According to HSE, CdLiPS4 (space group I-4) has a theoretical Eg (direct) of 4.29 eV.
According to r²SCAN, GaAsP2O8 (space group P1) has a theoretical Eg (direct) of 4.89 eV.
At the HSE level, ScCuTl2Cl6 (space group Fm-3m) shows a theoretical Eg (direct) of 3.50 eV.
According to HSE, ZnScLiP2 (space group P3m1) has a theoretical Eg (direct) of 1.82 eV.
According to HSE, AgK2AsCl6 (space group I4/m) has a theoretical Eg (direct) of 3.42 eV.
According to HSE, GaSbO4 (space group Pnc2) has a theoretical Eg (direct) of 3.22 eV.
According to HSE, LiSiS (space group P-3m1) has a theoretical Eg (direct) of 1.52 eV, a density ρ of 1.99 g cm⁻³ and a decomposition energy ΔEd (compound minus competing phases) of 104 meV/atom.
At the HSE level, GaHg2LiSe4 (space group I-4) shows a theoretical Eg (direct) of 1.53 eV.
At the r²SCAN level, PtY2Se2 (space group P-3m1) shows a theoretical Eg (direct) of 1.13 eV.
At the HSE level, LiGeBr3 (space group P1) shows a theoretical Eg (direct) of 3.18 eV.
At the HSE level, RbHIBr (space group R3m) shows a theoretical Eg (direct) of 5.16 eV.
According to HSE06+D3, AlNS2Cl6 (space group Imm2) has a theoretical Eg (direct) of 2.79 eV, a density ρ of 1.75 g cm⁻³ and a decomposition energy ΔEd (compound minus competing phases) of 116 meV/atom.